Formula	Case	Theory	Remark	Isotropic ²⁷Al HFCC [MHz]	²⁷Al anisotropic hyperfine constant b (A∥ = a + 2b) [MHz]
aluminium nitride	selenium incorporated on the nitrogen sublattice (Se_N), charge 0, spin 1/2, about Cs symmetry, nucleus: Al with 3 N at 1.88 to 1.89 Å, 1 Se at 2.36 Å and 2 Al at 2.62 to 2.64 Å, with the most spin	r2SCAN on HSE06 geometries	the isotropic part lacks core polarization	262	29.7
sapphire (aluminum(III) oxide)	gold incorporated on the aluminum sublattice (Au_Al), charge 0, spin 1, about C3 symmetry, nucleus: Al with 6 O at 1.84 to 1.97 Å, 2.85 Å from the atom with the most spin, mean of 3 alike	PBEsol on HSE06 geometries	the isotropic part lacks core polarization	-4.00	0.47